B3N4Sb (space group C2/m)
functional: rev-vdW-DF2
mean distance from the Sb site to its 3 nearest neighbours: 2.089 Å

GeSb4Si2 (space group P21/m)
functional: PBEsol
mean distance from the Sb site to its 3 nearest neighbours: 2.682 Å